Crystal; Space group; Case; Method; Remark; A_iso(¹⁷⁷Hf) [MHz]; ¹⁷⁷Hf dipolar HFC A_dip (A∥ = A_iso + 2A_dip) [MHz]
monoclinic hafnium oxide; P21/c; C at the O position neighboring F at the O position, charge 0, spin 1/2, on the O site with 4 Hf at a mean 2.20 Å and the O site with 3 Hf at a mean 2.08 Å, about C1 symmetry, nucleus: Hf with 5 O at 2.02 to 2.27 Å, 1 C at 2.19 Å and 1 F at 2.34 Å, 2.19 Å from the atom with the most spin; DD-PBE0 on HSE06 geometries; "this charge is never the stable one; the isotropic part lacks core polarization"; 28.9; 5.02